1. LaAlO3 with an amorphous structure, reaction Al-O + CH3OH → Al-OCH3 + H-O of one molecule with one Al-O bond, at one 1.72 Å bond picked for a low transition state, with the attacked Al bonded to 4 O, and the leaving O to 1 Al and 2 La at angles of 103° and 143° to the bond, with the molecule beside it, before it reacts: r2SCAN+rVV10 (remark: a learned potential made the glass; other bonds change too) r(Al_attacked–O_leaving) 1.74 Å, distance of the molecule's oxygen atom from the attacked aluminum atom 3.10 Å, distance between the O of the molecule and the transferred H 1.01 Å, O···H distance (leaving atom to transferred atom) 1.60 Å